DD-PBE0 on HSE06 geometries run on alpha-GaN, Ta_Ga, charge +1, spin 1/2, about Cs symmetry, nucleus: Ga with 4 N at 1.94 to 1.98 Å, 3.28 Å from the atom with the most spin, mean of 2 alike finished: CQ(⁶⁹Ga) = 11.8 MHz, net spin within the atom's Voronoi cell = 0.007 electrons